Simulation summary

Q: What does r2SCAN give for Ga substituting for Al in Ti3Mo3PtAl (space group R3) (1 in 4)?
A: The electronic density of states near the Fermi level (within about 0.4 eV) is 0.875 states/eV per atom.